Simulation summary

A (110) slab of monoclinic Ag₂MnCr₂S₆ (silver manganese chromium sulfide) (space group #12) (10.1 Å film) was studied in HSE06 hybrid DFT, where its γ_surf equals 0.70 J/m^2.